* NaTi$_{5}$O$_{4}$ (P$\bar{3}$m1, no. 164), (0001) face: r2SCAN+rVV10 E$_{surf}$ 1.24 J m-2